At the GGA-PBE level, Zn5S2SeTe2 [#119] (remark: doubtful) shows a mean clamped-ion dielectric constant of 7.752 and a polarization-averaged long-wavelength refractive index of 2.784.